At the PBEsol + Landauer transport level, the B-decorated (11-22)[1-100] symmetric tilt grain boundary in hcp Ru (interstitial, 4.23 solute atoms per nm²) (remark: the same calculation in r2SCAN missed its lab check on pure metals' clean boundaries; may not be converged) shows a ΔRA relative to the clean boundary of 0.012 fΩ m², a specific resistance (resistance × area) of 0.406 fΩ m², a mean electron reflectivity of 40.4 % and a Landauer conductance per unit area of 0.9955 ×10¹⁵ S/m². According to LAK + Landauer transport, Cu impurity at the bcc Mo Σ9 (114)[1-10] symmetric tilt GB (substituting for Mo, 1.19 solute atoms per nm²) (remark: the same calculation in r2SCAN missed its lab check on pure metals' clean boundaries; may not be converged) has a ΔRA relative to the clean boundary of -0.041 fΩ m², a specific resistance (resistance × area) of 0.918 fΩ m², a mean electron reflectivity of 52.1 % and a Landauer conductance per unit area of 0.5675 ×10¹⁵ S/m².